With DFT (r2SCAN), we obtain for Li$_{2}$TiS$_{3}$ in C2/m, no. 12 a formation energy per atom of -1.55 eV atom⁻¹.

Calculations on PbBi$_{2}$S$_{4}$ in R-3m, no. 166 with DFT (r2SCAN) yield a formation energy per atom of -0.48 eV atom⁻¹.

Calculations on MgZnBr4 in P21/c with DFT (r2SCAN) yield a formation energy per atom of -1.34 eV atom⁻¹.

With DFT (r2SCAN), we obtain for Al8Ti3N12 in P31m a formation energy per atom of -1.52 eV atom⁻¹.